{"compound": "V2GaC", "space_group": "P63/mmc", "system": "r2SCAN structure", "method": "HSE06", "G/A (ballistic) across (0001) [×10¹⁵ S/m²]": 0.415, "G/A (ballistic) across (10-10) [×10¹⁵ S/m²]": 0.690, "G/A (ballistic) across (11-20) [×10¹⁵ S/m²]": 0.691, "G/A (ballistic) across (10-11) [×10¹⁵ S/m²]": 0.687}
{"compound": "BCl3 on Cl-terminated Si0.5Ge0.5(100)-(2×1), with one Cl per dimer atom", "system": "adsorbed as the whole molecule, 0.82 per square nanometre", "method": "ωB97M-V//r²SCAN+rVV10", "remark": "not checked against measurements; one random arrangement of the alloy", "Ead (negative values indicate attraction to the surface) [eV]": -0.29}